First-principles data

When Ca5InGe2 (I4/mcm) is calculated with r2SCAN, the formation energy per atom is -0.66 eV/atom.

When As$_{4}$Cs$_{3}$F$_{16}$Tl (P1, #1) is calculated with r2SCAN, the cell volume per atom is 20.2 Å3/atom.